PBEsol predicts that Mg2Ni6BH (space group Fm-3m) has a total magnetic moment per atom of 0.00 μB/atom.
r2SCAN+D4 predicts that LuPtI (space group R-3m) has a total magnetic moment per atom of 0.00 μB/atom.
r2SCAN+rVV10 gives hexagonal yttrium hydroxide a total magnetic moment per atom of 0.00 μB/atom.
r2SCAN+rVV10 predicts that Ag4Cr5S10 (space group C2/m) has a total magnetic moment per atom of 0.74 μB/atom.
r2SCAN predicts that YCo3Zn2 (space group P6/mmm) has a total magnetic moment per atom of 0.69 μB/atom.
PBEsol predicts that BaWO4 (space group P4/nbm) has a total magnetic moment per atom of 0.00 μB/atom.
r2SCAN+rVV10 predicts that BaCa2Br6 (space group Pnma) has a total magnetic moment per atom of 0.00 μB/atom.
r2SCAN+rVV10 predicts that Mg3Ge2H6Cl8 (space group P-3) has a total magnetic moment per atom of 0.00 μB/atom.